Simulation summary

GeSiN$_{2}$O (space group Cc, no. 9) | PET-OMAD-S (machine-learned potential) | B$_{0}$ 122 GPa
PbMnSc (space group P6$_{3}$/mmc, no. 194) | HISS (remark: doubtful) | atomic volume 22 Å³ per atom
Ti$_{2}$Hf$_{2}$CN$_{3}$ (space group P4mm, no. 99) | r2SCAN | phonon-induced electrical resistivity parallel to the basal plane at 300 K 19.29 uOhm cm | phonon-induced electrical resistivity in the c direction at 300 K 169.0 uOhm cm | e-ph coupling constant 0.596 | electronic mean free path ℓ at 300 K 4.282 nm
NbTiHf$_{2}$N (space group P4/mmm, no. 123) | r2SCAN | B$_{0}$ 173 GPa
Co8Al3C (space group P422), on the lattice of W8Al3C | r2SCAN | lowest zone-centre optic mode frequency (negative when imaginary) -544.4 cm⁻¹
pyrite-type GeN$_{2}$ | AM05 | direction-averaged optical dielectric constant 7.179 | long-wavelength refractive index n$_{∞}$ averaged over polarisation directions 2.679 | optical birefringence (extraordinary minus ordinary) 0.000
NbTaLu$_{4}$K$_{2}$O$_{12}$ (space group Cm, no. 8) | r2SCAN (remark: doubtful) | effective mass of electrons 3.00 m_0
tetragonal AgScPbO4 (space group I-4), constrained to the AgScGeO4 lattice | r2SCAN | computed min. direct gap 0.774 eV
Zn$_{2}$HgCdS$_{4}$ (space group R3m, no. 160) | r2SCAN | effective mass of electrons 0.14 m_0
Ni$_{2}$Pt$_{7}$ (space group P-31m, no. 162), ε$_{biax}$ = +1.6% in the (11-20) plane | r2SCAN | a 4.806 Å | c lattice constant 6.767 Å | density ρ 18.48 g/cm³ | mean nearest-neighbor separation 2.687 Å | d$_{min}$(Ni–first shell) 2.682 Å | d$_{max}$ from Ni to its first coordination shell 2.805 Å
copper aluminium diselenide (space group P3m1, no. 156) | rev-vdW-DF2 | computed band gap 0.0 eV; vs measured: CuAlSe2 (chalcopyrite, I-42d): band gap 2.71 eV
SrCaO2 (space group P4/nmm), 2 + 2 superlattice | PBEsol | formation energy per atom -2.9 eV atom⁻¹
PbGe (space group Pmm2, no. 25) | r2SCAN | computed band gap 0.0 eV
W$_{5}$Ta (space group Cmmm, no. 65) | PBEsol | density of states N(E) averaged over approximately E$_{F}$ ± 0.2 eV 0.378 states/eV per atom
CoAg$_{2}$Ba$_{2}$O$_{2}$Se$_{2}$ (space group I4/mmm, no. 139) | PBEsol (remark: without LO-TO splitting) | top zone-centre optical mode 391 cm⁻¹
InGa3O6 (space group Cm) | PBEsol | maximum phonon frequency at Γ (simulation cell) 714.6 cm⁻¹